Zn3NiO4 (Cmmm)
functional: MACE-MPA-0 (machine-learned potential)
remark: not the ground state
Hill shear modulus: 76.29 GPa
Young's modulus (Voigt–Reuss–Hill average): 201.9 GPa
maximum zone-centre phonon frequency ω_max of the modelled cell: 505.3 cm-1
VRH Poisson's ratio: 0.324
longitudinal wave velocity of the polycrystalline aggregate: 6.654 km s⁻¹
vt (polycrystal): 3.399 km s⁻¹

CuRhCo₁₂Pd₂ (Imm2)
functional: PET-OMat-S (machine-learned potential)
Hill shear modulus: 75.99 GPa
Young's modulus (Voigt–Reuss–Hill average): 198.0 GPa
maximum zone-centre phonon frequency ω_max of the modelled cell: 268.8 cm-1
ΔE_mix vs. P-6m2 RhCo₆Pd and P-6m2 CuCo₆Pd: 0.287 meV per atom
VRH Poisson's ratio: 0.303
longitudinal wave velocity of the polycrystalline aggregate: 5.297 km s⁻¹

wolframite-type MgMoO4 (P2/c)
functional: PBEsol
Hill shear modulus: 38.41 GPa
Young's modulus (Voigt–Reuss–Hill average): 105.4 GPa
VRH Poisson's ratio: 0.372

Zr₂VAuN (P4/mmm)
functional: SevenNet-l3i5 (machine-learned potential)
Hill shear modulus: 44.76 GPa
Young's modulus (Voigt–Reuss–Hill average): 121.4 GPa
C11: 207.4 GPa
C12: 76.24 GPa
C13: 107.4 GPa
C33: 309.3 GPa

Ca₃Zn (Pnma)
functional: PET-MAD-S 1.6 (machine-learned potential)
Hill shear modulus: 11.17 GPa
Young's modulus (Voigt–Reuss–Hill average): 28.44 GPa
VRH Poisson's ratio: 0.273
longitudinal wave velocity of the polycrystalline aggregate: 3.983 km s⁻¹
vt (polycrystal): 2.224 km s⁻¹
Debye temperature from elastic constants: 227.3 K

MgBeSnPbP4 (I-4)
functional: SevenNet-0 (machine-learned potential)
Hill shear modulus: 14.35 GPa
Young's modulus (Voigt–Reuss–Hill average): 39.72 GPa
C11: 66.10 GPa
C12: 49.53 GPa
C13: 52.00 GPa
C33: 78.80 GPa

BaSnS3 (C2/m)
functional: MACE-MPA-0 (machine-learned potential)
Hill shear modulus: 12.21 GPa
Young's modulus (Voigt–Reuss–Hill average): 31.89 GPa
maximum zone-centre phonon frequency ω_max of the modelled cell: 366.6 cm-1
VRH Poisson's ratio: 0.306
longitudinal wave velocity of the polycrystalline aggregate: 3.330 km s⁻¹
vt (polycrystal): 1.760 km s⁻¹

Au₄InSb₃O₈ (R-3m)
functional: SevenNet-0 (machine-learned potential)
Hill shear modulus: 12.57 GPa
Young's modulus (Voigt–Reuss–Hill average): 35.78 GPa
C11: 89.07 GPa
C12: 46.04 GPa
C13: 81.48 GPa
C33: 206.4 GPa

Ni₅Ga₆ (Immm)
functional: SevenNet-0 (machine-learned potential)
Hill shear modulus: 26.80 GPa
Young's modulus (Voigt–Reuss–Hill average): 75.67 GPa
VRH Poisson's ratio: 0.412
longitudinal wave velocity of the polycrystalline aggregate: 4.656 km s⁻¹
vt (polycrystal): 1.803 km s⁻¹
Debye temperature from elastic constants: 258.6 K

MnAu5Cu6 (Immm)
functional: SevenNet-0 (machine-learned potential)
Hill shear modulus: 28.38 GPa
Young's modulus (Voigt–Reuss–Hill average): 79.34 GPa
VRH Poisson's ratio: 0.398
longitudinal wave velocity of the polycrystalline aggregate: 3.539 km s⁻¹
vt (polycrystal): 1.458 km s⁻¹
Debye temperature from elastic constants: 200.4 K

CoNiCu₆ (P3m1)
functional: EAM (force field)
Hill shear modulus: 53.61 GPa
Young's modulus (Voigt–Reuss–Hill average): 142.4 GPa
C11: 232.2 GPa
C12: 119.6 GPa
C13: 70.92 GPa
C33: 257.2 GPa

WRh (P4/mmm)
functional: PET-OMAD-S (machine-learned potential)
Hill shear modulus: 140.9 GPa
Young's modulus (Voigt–Reuss–Hill average): 360.7 GPa
C11: 557.7 GPa
C12: 86.97 GPa
C13: 173.8 GPa
C33: 478.4 GPa